Computed values

Within HSE03, ZrMo3N4 (Cmmm) is found to have a computed band-gap energy of 0.00 eV.
Mn3Ru3In2C2 (P4mm) was studied in PBE, where its density of states within about 0.2 eV of the Fermi energy equals 0.571 states/eV per atom, its DOS spin polarization near E_F equals -26.60 % and its highest spin moment of any atom equals 2.845 Bohr magnetons.
spinel CdCr2S4 (Fd-3m) (+0.75% biaxial strain in the (001) plane) was studied in PBE, where its ρ equals 4.153 g cm⁻³, its mean nearest-neighbour distance equals 2.436 Å, its distance from cadmium to the closest atom in its first coordination shell equals 2.526 Å, its longest Cd–neighbour distance in the first coordination sphere equals 2.526 Å and its ε_⊥ (normal to the (001) plane) equals -0.915 %. In the lab, unstrained CdCr2S4 (spinel, Fd-3m) shows a density of 4.23 g/cm³.
Within MACE-MPA-0 (machine-learned potential), Ca2YInSe5 (Cmc2_1) is found to have a volume of 26.6 Å3/atom.
Within SevenNet-0 (machine-learned potential), Ca2ZrRuO6 (P4/mmm) is found to have a volume of 13.4 Å3/atom.
A sheet of MoSe2 (+2.4% uniaxial strain in its plane, at right angles to a shortest lattice vector) was studied in GFN1-xTB (tight binding), where its E(ε) − E(0) equals 4.103 meV/atom and its uniaxial stress (tension positive) equals 1.633 N/m.
HgP4 (P21/c) was studied in LDA, where its shear sound speed (polycrystalline) equals 2.077 km/s and its Debye temperature derived from elastic moduli equals 253.9 K.
Mg6S3SeTe2 (Pmm2) was studied in MACE-MPA-0 (machine-learned potential) (remark: without LO-TO splitting), where its top zone-centre optical mode equals 341 cm^-1.